DFT results

* In4Al4SbAs7 [#160]: GGA-PBEsol energy of formation -0.25 eV/atom
* HfTaNbC3 [#44], -0.5% uniaxial strain parallel to [100]: SevenNet-0 (machine-learned potential) lowest optical phonon at the zone centre (negative if imaginary) 83.03 cm⁻¹